Calculated properties

We ran r²SCAN on P trapped at a vacancy of N in MoN (Pnma) (P next to 6 Mo and 6 N, including the vacancy's formation, P taken from PH3 with release of H2, removed N referred to the pure element) (remark: not checked against measurements; the defect's cell may have distorted, which slightly raises its energy) and found that its solution energy without ZPE correction is 2.32 eV and its heat of solution with zero-point correction is 2.16 eV.
When the reaction La* + DME(g) → La(DME)* (DME = 1,2-dimethoxyethane) at a top La atom (originally bonded to 8 Cl) on LaCl3(10-10) (1.96 nm² cell) is calculated with ωB97M-V//r²SCAN+rVV10 (remark: not checked against measurements), the ligand-uptake reaction energy is -1.40 eV.
We ran r²SCAN+rVV10 on rev-vdW-DF2 geometries on an ordered monolayer of the alcohol C18H38O (R-OH → RO* + H*, R = octadecyl, H* on a surface anion) on uncovered (10-10) surface of hexagonal wurtzite-type ZnO (molecular coverage 2.98 nm⁻², 1 per periodic cell) (remark: not checked against measurements) and found that its reaction energy per molecule relative to the uncoated surface and gas-phase molecules (negative = favorable) is -2.94 eV.
We ran r²SCAN on Cu substituting for Al at the Σ11 (113)[1-10] symmetric tilt grain boundary in L12 Al3Sc (1.81 solute atoms per nm²) (remark: the solute's site lies off the boundary plane) and found that its shortest Cu–Al interatomic distance is 2.60 Å, its shortest Cu–Sc interatomic distance is 2.87 Å, its Bader charge of the Cu solute is -0.99 e and its normal expansion relative to the clean grain boundary is -0.06 Å.
We ran HSE06 on r²SCAN geometries on an O atom (bonded to 2 In and 1 Zn; 2.88 Å from the defect) at two interstitial H from a split H2 (charge 0; as one H on metal and a hydroxyl; the metals nearest to either H are Zn at 1.6 Å, Zn at 2.5 Å, In at 2.6 Å, In at 2.6 Å and In at 2.8 Å) in amorphous indium gallium zinc oxide with an atomic ratio of In:Ga:Zn = 1:1:2 (remark: such values missed their lab check; a learned potential made the glass) and found that its ¹⁷O quadrupolar coupling constant C_Q is 6.40 MHz.
When the reaction O-Y(MeCp)2* + H2O → O-Y(MeCp)(OH)* + MeCpH (co-reactant's ligand exchange; following O-H* + Y(MeCp)3 → O-Y(MeCp)2* + MeCpH; the grafted Y is bonded to one O and one OH of the surface) on α-cristobalite SiO2(101) at a hydroxyl coverage of 4.9 nm⁻² (one OH per silanol Si) (lateral cell size 1.63 nm²) is calculated with r²SCAN+rVV10 (remark: includes a rearrangement of the surface), the ΔZPE of adsorption prior to reaction is 0.09 eV.
We ran PBEsol on HSE06 geometries on B on Ga's site next to Cd on Ga's site in wurtzite GaN (P63mc) (charge 0, spin 1/2, about C1 symmetry) and found that its total net spin on boron atoms is 0.00 electrons, its total net spin on cadmium atoms is 0.04 electrons, its total net spin on gallium atoms is 0.01 electrons and its total net spin on nitrogen atoms is 0.95 electrons.
When a complex of a N-for-O substitution and a N-for-O substitution (N_O–N_O) in rutile tin dioxide (P42/mnm, no. 136) (charge -1, spin 1/2, about Cs symmetry, nucleus: N with 3 Sn at 2.01 to 2.02 Å, part of the defect, 3.32 Å from the atom with the most spin) is calculated with HSE06, the ¹⁴N A-tensor eigenvalue of smallest magnitude is 0.72 MHz, the principal component of A(¹⁴N) with the second-largest magnitude is 0.77 MHz, the ¹⁴N HFC tensor principal value of greatest magnitude is 8.50 MHz and the core contribution to A_iso(¹⁴N) is -2.56 MHz.
When a complex of a Zn-for-Al substitution and a Zr-for-Al substitution (Zn_Al–Zr_Al) in aluminum nitride (AlN) (charge +1, spin 1/2, about Cs symmetry, nucleus: Al with 4 N at 1.87 to 1.90 Å, 1.9 Å from the atom with the most spin, mean of 2 alike) is calculated with HSE06, the ²⁷Al nuclear quadrupole coupling constant (NQCC) is 4.91 MHz, the quadrupole asymmetry parameter is 0.43, the N↑ − N↓ in the atom's Voronoi cell is -0.003 electrons, the net s-electron spin within the atom's projector augmented-wave sphere is -0.003 electrons, the integrated p spin density inside the atomic PAW sphere is -0.004 electrons and the atomic d spin population ρ_d (PAW sphere) is 0.003 electrons.
We ran r²SCAN+rVV10 on a single Na adatom on Pt(111) (remark: the program warned about an electronic state) and found that its nearest-neighbor Pt distance at the lowest-energy site is 2.92 Å, its adatom height at the lowest-energy site, relative to the outermost atom of the clean surface is 2.44 Å, its Bader charge at the most stable site is 0.88 e, its unsigned Hirshfeld spin moment of the adatom in its ground-state adsorption site is 0.00 Bohr magnetons and its energy cost of moving from the fcc to the hcp hollow is -0.007 eV.
We ran r²SCAN on an O atom (bonded to 2 In and 2 Zn; to 1 In and 2 Zn without the defect; 3.96 Å from the defect) at an O vacancy holding one H (charge +1; as H on metal; the missing O was bonded to 4 In; nearest metals In at 2.0 Å, In at 2.3 Å, In at 2.5 Å, In at 2.9 Å and Zn at 3.4 Å) in amorphous In-Zn oxide (In:Zn = 5:1) (remark: such values missed their lab check; a learned potential made the glass) and found that its ¹⁷O quadrupolar coupling constant C_Q is -1.38 MHz and its η (EFG) is 0.76.
We ran ωB97M-V/SMD//B3LYP-D4 on the aqueous oxidation of the Si-H bond of Si(OSiH3)2(SiH3)-H (a cluster model of silicon's native oxide) by H2O2 with NH3 (3 further explicit waters, etchant at 1 mol/L, its parts already together, multistep oxidation) (remark: this method missed its lab check; probably too high, as this functional overestimates saddles with a long O-O bond) and found that its ΔE_TS2 vs. isolated reactants, H-O formation + Si-H scission + O-O scission + H transfer is 11.6 kJ mol⁻¹.
We ran PBEsol on r²SCAN geometries on an extra V atom in amorphous Cu50Ta50 (relaxed from the largest voids, mean over sites) (remark: the same calculation in r2SCAN missed its lab check; a learned potential made the glass; single hops understate the barrier to diffusion) and found that its minimum single-hop barrier is 1.07 eV.
When a C atom (bonded to 3 H and C; one of 3 alike) of intact adsorbed AlEt3 on bare anatase TiO2(101) (coverage 0.86 per nm²) is calculated with PBEsol ΔSCF on r²SCAN+rVV10 geometries (remark: its lab check passed, but had no case like this; at best metastable, as a reacted form is lower), the C 1s BE (vs. E_vac of the adsorbate-free surface, one-point calibration to experiment) is 289.48 eV.
When Zr(CH3O)(CH3)* dissociation to Zr(CH3)* and CH3O* on the Si termination of ZrSi2(021) (c < a < b setting) is calculated with RPBE//rev-vdW-DF2 (remark: this method puts whole depositions too far uphill), the ΔE_rxn (species adsorbed separately) is 0.17 eV.
We ran optB88-vdW//rev-vdW-DF2 on the reaction Ru(acac)2(CO)2* → Ru(acac)2(CO)* + CO* on Al-terminated RuAl(100) (acac: acetylacetonate) (remark: the same calculation in rev-vdW-DF2 missed its lab check; the barrier may be far too high, as the path may not begin at the reactant's lowest pose) and found that its E_a from the adsorbed reactant is 2.42 eV.